Calculated properties

LiGeBiSe$_3$ [Cm, no. 8]
functional: r2SCAN+rVV10+SOC
remark: doubtful: it includes the strain energy of another functional's geometry
energy relative to the P3m1 ordering with 33% unlike pairs: 8.781 meV atom⁻¹